Calculated properties

Task: estimate the vdW-DF-cx result for WMo₃CrC₅ in No. 38.
Answer: near-Fermi-level density of states (DOS, window half-width ≈ 0.2 eV) 0.234 states/eV per atom

Q: What does DFT-LDA give for Ta2GaC MAX phase in P63/mmc (-2% biaxial strain in the (0001) plane)?
A: The near-Fermi-level density of states (DOS, window half-width ≈ 0.2 eV) is 0.363 states/eV per atom.

Q: What does BEEF-vdW give for V₂GaB in No. 194?
A: The near-Fermi-level density of states (DOS, window half-width ≈ 0.2 eV) is 0.386 states/eV per atom.

Task: estimate the r2SCAN-L result for Ti₂MoGe₂Si₄ in No. 21 (under biaxial strain of +0.75% in the (100) plane).
Answer: near-Fermi-level density of states (DOS, window half-width ≈ 0.2 eV) 0.316 states/eV per atom

Q: What does DFT (PBEsol) give for TaAu₂ in No. 71?
A: The near-Fermi-level density of states (DOS, window half-width ≈ 0.2 eV) is 0.427 states/eV per atom, the average Fermi velocity is 4.588 10⁵ m/s, the polycrystalline shear modulus in the Voigt-Reuss-Hill approximation is 69.78 GPa, the Young's modulus E in the Hill approximation is 188.9 GPa, the Poisson's ratio (Voigt–Reuss–Hill average) is 0.354 and the longitudinal sound velocity v_l (polycrystalline) is 4.036 km s⁻¹.

Q: What does r2SCAN meta-GGA give for Zr₂Ta₃NbN₂ in No. 99 (under biaxial strain of -1.6% in the (001) plane)?
A: The near-Fermi-level density of states (DOS, window half-width ≈ 0.2 eV) is 0.615 states/eV per atom, the elastic strain energy is 8.058 meV/atom and the average of the two in-plane principal stresses (tension taken as positive) is -5.419 GPa.

Task: estimate the r2SCAN meta-GGA result for Ag₅Al₂ in No. 139.
Answer: near-Fermi-level density of states (DOS, window half-width ≈ 0.2 eV) 0.227 states/eV per atom

Q: What does vdW-DF3-opt2 give for RhGa₂ in No. 123?
A: The near-Fermi-level density of states (DOS, window half-width ≈ 0.2 eV) is 0.539 states/eV per atom and the average Fermi velocity is 5.940 10⁵ m/s.

Task: estimate the r2SCAN meta-GGA result for Ti₃Sn in No. 221.
Answer: near-Fermi-level density of states (DOS, window half-width ≈ 0.2 eV) 1.226 states/eV per atom, average Fermi velocity 2.040 10⁵ m/s, polycrystalline shear modulus in the Voigt-Reuss-Hill approximation 49.99 GPa, Young's modulus E in the Hill approximation 131.8 GPa, elastic stiffness coefficient c11 144.7 GPa and elastic stiffness coefficient c12 109.5 GPa

Task: estimate the DFT (PBEsol) result for ZrTi₂C₃ in No. 71.
Answer: near-Fermi-level density of states (DOS, window half-width ≈ 0.2 eV) 0.153 states/eV per atom

Q: What does DFT-LDA give for SrMg5 in P6/mmm?
A: The near-Fermi-level density of states (DOS, window half-width ≈ 0.2 eV) is 0.570 states/eV per atom.

Q: What does DFT (PBEsol) give for MoCo₃Si₄ in No. 146 (under biaxial strain of +1.5% in the (101̄0) plane)?
A: The near-Fermi-level density of states (DOS, window half-width ≈ 0.2 eV) is 0.758 states/eV per atom, the elastic strain energy is 5.896 meV/atom and the average of the two in-plane principal stresses (tension taken as positive) is 5.338 GPa.

Task: estimate the GW (G0W0@PBE) result for InSe₂ in No. 164.
Answer: near-Fermi-level density of states (DOS, window half-width ≈ 0.2 eV) 0.569 states/eV per atom and average Fermi velocity 6.847 10⁵ m/s

Q: What does LDA+SOC give for L21 MnFe₂Si (+3% biaxial strain parallel to (001), zero out-of-plane strain)?
A: The near-Fermi-level density of states (DOS, window half-width ≈ 0.2 eV) is 1.018 states/eV per atom, the maximum spin magnetic moment on a single atom is 2.445 μ_B and the maximum absolute m_orb over all atomic sites is 0.018 μ_B.

Q: What does HSE06 hybrid DFT give for LaZr₂Ge in No. 63?
A: The near-Fermi-level density of states (DOS, window half-width ≈ 0.2 eV) is 0.792 states/eV per atom.

Task: estimate the DFT (PBEsol) result for Ni₂Cu₃ in No. 71.
Answer: near-Fermi-level density of states (DOS, window half-width ≈ 0.2 eV) 1.018 states/eV per atom, spin polarisation near the Fermi level -12.23 %, polycrystalline shear modulus in the Voigt-Reuss-Hill approximation 76.30 GPa, Young's modulus E in the Hill approximation 202.3 GPa, maximum spin magnetic moment on a single atom 0.066 μ_B and Poisson's ratio (Voigt–Reuss–Hill average) 0.326